According to r²SCAN, Sn at the Σ7 (321)[-111] symmetric tilt grain boundary in fcc Ir (one solute atom per 0.83 nm²) (remark: not checked against measurements) has an energy change on moving the solute from a substitutional site in bulk Ir to its most stable site on either fracture surface of -3.24 eV.

At the ωB97M-V/C-PCM//B3LYP-D4 level, aq. H2O2 oxidation of SiH2(GeH3)-GeH3 (Si-Ge bond, SiGe cluster model) (one-step oxidation pathway at c_etchant = 1 M, model with 4 additional explicit H₂O) (remark: this method missed its lab check; ωB97M-V's barriers for Ge and SiGe are far above those from measured etch rates) shows a Δ‡G at 25 °C (greatest increase from the reactants or any preceding local minimum) of 141.8 kJ mol⁻¹ and a log10 of the reaction rate per bond in 1/s from the Eyring equation at 25 °C with 1 M etchant of -12.0.

At the r2SCAN with semicore states level, a Ga atom (bonded to 5 O at 1.86 to 2.11 Å) in amorphous GaZnO_x (Ga/Zn = 5/1) (pristine, quenched model 5) (remark: such values missed their lab check; a learned potential made the glass) shows a ⁷¹Ga quadrupole coupling C_Q (eQV_zz/h) of -18.2 MHz.

According to transition-state theory on RPBE with r2SCAN+rVV10's prefactor, the W monomer at an A step (square microfacet) on Ag(111) (remark: the same calculation in r2SCAN+rVV10 missed its lab check on barriers; the adatom is metastable, as it's lower once it enters or rearranges the surface; the prefactor is assumed, and may be tenfold off; only a scale, as the barrier is under 3 kT) has a single-path rate of adatom descent at the step via atomic exchange at 25 °C of 4.5e+11 s⁻¹, a single-path rate of adatom descent at the step via atomic exchange at 100 °C of 5.3e+11 s⁻¹, a single-path rate of adatom descent at the step via atomic exchange at 250 °C of 6.5e+11 s⁻¹ and a single-path rate of adatom descent at the step via atomic exchange at 400 °C of 7.2e+11 s⁻¹.

According to r2SCAN with semicore states, the 36 Zn atoms in amorphous Ga-Zn oxide (Ga:Zn = 1:1) (defect-free, quenched sample 4) (remark: such values missed their lab check; a learned potential made the glass) has a mean absolute ⁶⁷Zn quadrupolar coupling constant C_Q over all sites of 22.2 MHz, a magnitude of the ⁶⁷Zn quadrupole coupling constant C_Q averaged over the 27 atoms with 4 O nearest neighbors of 22.8 MHz and a magnitude of the ⁶⁷Zn quadrupole coupling constant C_Q averaged over the 8 atoms with 5 O nearest neighbors of 20.9 MHz.

At the LAK on r2SCAN geometries level, a Zn atom (bonded to 4 O; 2.42 Å from the defect) at interstitial H (charge -1; as H on metal; nearest metals In at 1.8 Å, In at 2.0 Å, Zn at 2.4 Å, Zn at 2.7 Å and In at 3.2 Å) in amorphous InGaZnO_x (In/Ga/Zn molar ratio 2/1/2) (remark: such values missed their lab check; a learned potential made the glass; usually not the lowest form at this charge) shows a ⁶⁷Zn quadrupolar coupling constant C_Q of -16.4 MHz.

At the r²SCAN level, an O atom (bonded to 2 In and 2 Ga; 3.94 Å from the defect) at an O vacancy with one H 2.1 Å away (charge -1; as H on metal; the missing O was bonded to 1 Ga and 3 Zn; the metals nearest to the vacant site are Ga at 1.5 Å, Zn at 1.7 Å, Zn at 1.8 Å, Zn at 2.0 Å and Zn at 3.3 Å) in amorphous InGaZnO_x (In/Ga/Zn molar ratio 1/1/2) (remark: such values missed their lab check; a learned potential made the glass; it may ionize in a larger cell; metals trap two of the electrons, and in HSE06 such forms are almost never as stable as charge +1; the sign means little, as η is near 1) shows a C_Q(¹⁷O) of 2.92 MHz and an electric field gradient asymmetry parameter of 0.98.

According to r2SCAN ΔSCF, an In atom (with a share of the trapped electrons; neighbours O at 2.12, 2.13, 2.25, 2.28 and 2.37 Å; nearest metal In at 2.80 Å; 2.38 Å from the defect) at an O vacancy with one H 3.0 Å away (charge -1; as H on metal; the missing O was bonded to 2 In and 1 Zn; the metals nearest to the vacant site are In at 1.4 Å, In at 2.4 Å, Zn at 2.6 Å, Ga at 3.1 Å and In at 3.7 Å) in low-density a-InGaZnO4 model with ρ = 4.75 g·cm⁻³ (remark: not checked against measurements; a learned potential made the glass; metals trap two of the electrons, and in HSE06 such forms are almost never as stable as charge +1; without the cell's charged background, about 0.2 eV higher per unit of positive charge) has an In 3d core-level shift (CLS) from the mean In binding energy in the pristine film of -0.30 eV.

At the r2SCAN molecular dynamics level, a struck Ga lattice atom in cubic gallium(III) antimonide [F-43m, No. 216] (144-atom simulation box at 0 K, 4 bonded Sb neighbours, knock-on along [-1 0.15 0.55] at 46° to the direction towards one of them, Sb atom 4.9 Å forward along the recoil axis and 1.2 Å off it) shows a maximum PKA displacement at a recoil energy of 20.6 eV of 3.80 Å, a maximum PKA displacement at a recoil energy of 22.6 eV of 3.80 Å, a maximum PKA displacement at a recoil energy of 24.8 eV of 3.80 Å, a maximum PKA displacement at a recoil energy of 27.1 eV of 3.80 Å and a maximum PKA displacement at a recoil energy of 29.7 eV of 3.80 Å.

According to r2SCAN on HSE06 geometries, a tantalum-for-aluminum substitution (Ta_Al) in corundum (aluminium oxide) (charge -3, spin 1/2, about C1 symmetry, nucleus: Al with 4 O at 1.80 to 2.12 Å, 2.67 Å from the atom with the most spin) (remark: this charge is never the stable one) has an aluminum-27 nuclear quadrupole coupling eQV_zz/h of 8.76 MHz and a spin density integrated over the atom's Voronoi cell of 0.042 electrons.

At the LAK on r2SCAN geometries level, a Zn atom (bonded to 4 O at 1.97 to 2.09 Å) in amorphous InGaZnO_x (In/Ga/Zn molar ratio 1/3/6) (pristine, quenched model 7) (remark: such values missed their lab check; a learned potential made the glass) shows a ⁶⁷Zn quadrupolar coupling constant C_Q of 24.3 MHz.

According to GGA-PBEsol, the band of the O-H stretch of hydrogen-bonded OH bonded to Si (one mode per cell) at the reacting site after the step O-Ru(C5H5)* + H2O + H2O → O-Ru(OH)* + CpH + H2O (earlier: RuCp2 binds at O-H and loses Cp as CpH) on (101)-oriented alpha-cristobalite SiO2 with 4.9 Q3 Si-OH surface sites per nm² (1.6 nm² supercell) (remark: not checked against measurements; the product may have lower forms) has an infrared intensity per cell for polarization perpendicular to the surface of 180 km/mol.

According to r2SCAN+rVV10, GaMe3 adsorbed on Pt(111), with a quarter layer of O in fcc hollows (2×2) (intact molecule, surface coverage 0.94 nm^-2) (remark: at best metastable, as a reacted form is lower in r2SCAN+rVV10) has a closest bonding distance of adsorbate Ga to surface O of 2.12 Å, a maximum adsorption-induced Ga–C bond length change of 0.050 Å and a maximum adsorption-induced C–H bond length change of 0.030 Å.

At the r2SCAN+rVV10//rev-vdW-DF2 level, Al(CH3)3 on Rh(111) + 2.5 Me-amd/nm² precoverage (1.57 nm² cell, Me-amd: N,N'-dimethylacetamidinate) (remark: the same calculation in rev-vdW-DF2 missed its lab check on clean surfaces; an adsorbed state may be short-lived; the slab's lower magnetic state isn't used; the clean surface's cell may differ in width) shows a ΔE_ads relative to the clean surface (positive = weaker adsorption) of 0.60 eV.

At the LAK + Landauer transport level, W substituting for Al at the Σ3 (111)[1-10] symmetric tilt grain boundary in CsCl-type NiAl (solute coverage of 7.04 nm⁻²) (remark: the same calculation in r2SCAN missed its lab check on pure metals' clean boundaries; may not be converged) shows an added area-specific resistance vs. the undoped boundary of 0.792 fΩ m², a specific resistance (resistance × area) of 1.51 fΩ m², an average reflection probability R of 61.9 % and a ballistic Landauer conductance per unit area of 0.4103 ×10¹⁵ S/m².

According to r2SCAN ΔSCF, a Ga atom (with a share of the trapped electrons; neighbours O at 1.86, 1.91 and 1.96 Å; nearest metal In at 2.78 Å; 4.8 Å from the defect) at an O vacancy holding one H (charge -1; as H on metal; the missing O was bonded to 3 In; nearest metals In at 2.0 Å, In at 2.1 Å, In at 2.3 Å, In at 3.1 Å and In at 3.3 Å) in amorphous In-Ga-Zn oxide (In:Ga:Zn = 4:1:1) (remark: not checked against measurements; a learned potential made the glass; metals trap two of the electrons, and in HSE06 such forms are almost never as stable as charge +1; includes a lasting rearrangement of the glass; without the cell's charged background, about 0.2 eV higher per unit of positive charge) has a Ga 2p core-level shift (CLS) from the mean Ga binding energy in the pristine film of -0.20 eV.

At the r2SCAN on HSE06 geometries level, zinc at an interstitial site (Zn_i) in zinc-blende Si0.5Ge0.5 [F-43m, No. 216] (an ordered alloy, charge +1, spin 1/2, about Td symmetry, nucleus: Ge with 4 Si at 2.40 to 2.41 Å, 4.9 Å from the atom with the most spin, mean of 4 alike) shows a spin density integrated over the atom's Voronoi cell of 0.039 electrons.

At the optB86b-vdW on r2SCAN geometries level, Fe migration by the vacancy mechanism in ZrC [Fm-3m] (on Zr's site, paired with a vacancy of Zr) (remark: not checked against measurements) shows a binding energy of the solute–vacancy pair (positive values mean binding) of 1.84 eV.

At the r²SCAN level, one He atom captured by the Al monovacancy in hexagonal AlTi2C [P63/mmc, No. 194] (helium with 3 Ti in its first coordination shell) (remark: not checked against measurements) shows a binding energy of interstitial helium to the vacancy excluding ZPE (positive for attraction) of 1.81 eV and an E_bind(He_i–vacancy) incl. ZPE (attraction positive) of 1.82 eV.

At the r²SCAN level, a hafnium-for-indium substitution (Hf_In) in tetragonal ordered In0.5Al0.5P [P-4m2, No. 115] shows a hafnium Bader net charge at a total defect charge of +1 of 1.95 e.

At the r2SCAN on r2SCAN+rVV10 geometries level, the reaction Hf-O + HBr → Hf-Br + H-O of one molecule with one Hf-O bond in amorphous HfSiO4 (at one 1.95 Å bond picked for a low product, with the attacked Hf bonded to 6 O, and the leaving O to 2 Hf at an angle of 107° to the bond) (remark: the same calculation in r2SCAN+rVV10 missed its lab check on reaction energies; a learned potential made the glass; other bonds change too; the search is unsure in glasses with a metal; the molecule splits at another bond first; the attacked bond doesn't fully break) shows a reaction energy relative to the gas-phase molecule and the pristine glass (negative = exothermic) of -0.98 eV.

According to a collision-limit estimate on r2SCAN-D4//PBE0-D3(BJ), the gas-phase reaction LaCp2(NCO) → LaCp2 + NCO (remark: not checked against measurements) has a log10 of the upper-bound first-order rate constant (s⁻¹) in the high-pressure limit at 200 °C of -36.2, a log10 of the upper-bound first-order rate constant (s⁻¹) in the high-pressure limit at 300 °C of -26.6 and a log10 of the upper-bound first-order rate constant (s⁻¹) in the high-pressure limit at 400 °C of -19.9.

At the binary-encounter-Bethe (BEB) theory on G0W0 levels//ωB97X-D3(BJ) level, gaseous B(CF3)Cl2 (name: dichloro(trifluoromethyl)borane) (remark: not checked against measurements) shows an electron-impact ionisation rate coefficient for Maxwellian electrons at kT = 2 eV of 8.5e-17 m³/s, an electron-impact ionisation rate coefficient for Maxwellian electrons at kT = 3 eV of 1.1e-15 m³/s, an electron-impact ionisation rate coefficient for Maxwellian electrons at kT = 5 eV of 9.7e-15 m³/s and an electron-impact ionisation rate coefficient for Maxwellian electrons at kT = 10 eV of 6.5e-14 m³/s.

According to r²SCAN, an O atom (bonded to 3 Ga; 2.78 Å from the defect) at interstitial H (charge -1; as H on metal; nearest metals Ga at 1.6 Å, Ga at 1.8 Å, Ga at 2.8 Å, Ga at 2.9 Å and Ga at 3.0 Å) in Ga2O3 (amorphous) (remark: not checked against measurements; a learned potential made the glass; usually not the lowest form at this charge; without the cell's charged background, about 0.2 eV higher per unit of positive charge; with the core hole its sign may differ) has an O 1s binding energy shift in the initial-state approximation, relative to the O mean in the pristine film of 0.44 eV and an O 1s BE shift (initial state only, same atom, defective minus pristine) of -0.20 eV.

At the RPBE on rescaled r2SCAN geometries level, one P atom captured by the Si monovacancy in orthorhombic titanium disilicide [Cmcm, No. 63] (lowest-energy Si site) (remark: not checked against measurements; the lowest interstitial has a host atom off its site, which may take a high barrier to reach; in the undisturbed crystal it would dissolve less, bind to vacancies more strongly and perhaps move faster) shows a log₁₀ c_v for 50% P trapping at 100 °C (c_v in vacancies per host atom) of -66.2, a log₁₀ c_v for 50% P trapping at 400 °C (c_v in vacancies per host atom) of -36.6 and a log₁₀ c_v for 50% P trapping at 800 °C (c_v in vacancies per host atom) of -22.8.

According to GGA-PBEsol, the band of the antisymmetric C-H stretch of CH3 bonded to N (the 2nd highest in wavenumber of 3 such; 3 modes per cell) at the reacting site after the step Si-H* + Hf(NMe2)4 → Si-Hf(NMe2)3* + HNMe2 on 4H-SiC(0001):H (1 H per top Si) (1.0 nm² supercell) (remark: the product may have lower forms) has an intensity-weighted band center in the harmonic approximation of 2975 1/cm.

According to HSE06-D3//r2SCAN+rVV10, O2 adsorbed on β-Si3N4(0001) with 6.0 Si-H and 6.0 NH per nm² (coverage 0.67 per nm², intact) (remark: not checked against measurements; at best metastable, as a reacted form is lower in r2SCAN+rVV10; a bond of the surface opens) has an adsorption energy (negative if bound) of -1.72 eV.

At the RPBE on rescaled r2SCAN geometries level, phosphorus at an interstitial site (P_i) in tetragonal niobium trialuminide [I4/mmm, No. 139] (in 1 bar PH3 + 1 bar H2, provided no compound precipitates) (remark: not checked against measurements) shows a log10 of the equilibrium concentration of dissolved P in atoms per host atom at 100 °C of -52.6, a log10 of the equilibrium concentration of dissolved P in atoms per host atom at 400 °C of -28.7 and a log10 of the equilibrium concentration of dissolved P in atoms per host atom at 800 °C of -17.6.

At the r2SCAN+rVV10 level, polar orthorhombic (Pca21) HfO2 with Y on 6.25% of the cation sites and compensating vacancies on 1.56% of the O sites ((001) film at 0% biaxial strain, one quasi-random Hf30Y2O63 cell, uniform polarization reversal with oxygen crossing the cation planes, through Pbcm) (remark: not checked against measurements) shows a ferroelectric switching barrier of 166.5 meV per formula unit, an end-point energy difference of the switching path (final minus initial) at fixed dopant arrangement of 3.1 meV per formula unit and a half the switched polarization along c of 67.5 μC cm⁻².

At the r2SCAN+rVV10 level, the TaN/o-Hf0.5Zr0.5O2/TaN stack in short circuit ((001)-oriented Pca2_1 film, Ta-terminated (111) electrodes) (8 cation planes thick, ordered alloy, rock-salt TaN strained to fit the film, abrupt single-domain model, polarization counted from cubic fluorite, with 1/2 O removed and 1/2 N added for each outermost cation at its top interface, polarized away from the top interface) (remark: not checked against measurements; an electrode reconstructed) shows an out-of-plane polarization at the film center normalized to the bulk value of 108 %.

At the r2SCAN with semicore states level, an O atom (bonded to 3 Ga at 1.86 to 1.87 Å) in amorphous InGaZnO_x (In/Ga/Zn molar ratio 3/2/1) (pristine, quenched model 5) (remark: such values missed their lab check; a learned potential made the glass) shows a C_Q(¹⁷O) of 5.65 MHz.

According to LDA on r2SCAN+rVV10 geometries, (001)-oriented polar orthorhombic Hf0.5Zr0.5O2 (space group Pca2_1) between short-circuited (110)-oriented molybdenum electrodes (8 cation planes thick, ordered alloy, bcc Mo strained to fit the film, abrupt single-domain model, polarization counted from cubic fluorite, with 1/2 O added and 1/2 H added for each outermost cation at its top interface, polarized toward the top interface) (remark: not checked against measurements) has a ΔΦ_Bn (top interface, vs. stoichiometric interface) of 0.05 eV.